Calculations on Sr2MgAu2Zn (space group Ibam) with r²SCAN yield a 5d-projected electron count per Au site in the occupied bands of 9.8, an Au 5d-band center vs. E_F (occupied states) of -4.86 eV, a 3d-projected electron count per Zn site in the occupied bands of 10 and a Zn 3d-band center vs. E_F (occupied states) of -7.48 eV.
With r²SCAN, we obtain for HfZrBi (space group Pnma) a real part of the dielectric constant at a wavelength of 633 nm of 5.1 and an imaginary relative permittivity (2nk) at 633 nm of 20.
With r²SCAN, we obtain for MnFe2Pt9 (space group P4/mmm) a net spin moment of 1.20 μB per atom.
Calculations on Pb3Ga2Cl8 (space group C2/m) with r²SCAN+rVV10 yield a zz component of the Ga electric-field-gradient tensor in its principal axis system of -0.57 ×10²¹ V/m², a Ga quadrupolar asymmetry parameter η_Q of 0.38, an absolute value of eQV_zz/h at the gallium nucleus of 2.34 MHz and a Ga NQR frequency ν_NQR (highest line) of 1.20 MHz.